## HBr on amorphous SiO₂ bearing 2.1 nm⁻² –OSi(CH3)3 and 2.1 nm⁻² OH, adsorbed as the whole molecule, 0.69 per square nanometre
r2SCAN+rVV10 results
remark: not checked against measurements; one small patch, and a learned potential made the glass; the surface is metastable, as it has a lower form
adsorption energy (negative if bound): -0.39 eV

## SOCl₂ on am-HfO₂ with a surface OH concentration of 6.7×10¹⁴ cm⁻², adsorbed as the whole molecule, 0.84 per square nanometre
r2SCAN+rVV10 results
remark: not checked against measurements; one small patch, and a learned potential made the glass; at best metastable, as a reacted form is lower in r2SCAN+rVV10
adsorption energy (negative if bound): -0.93 eV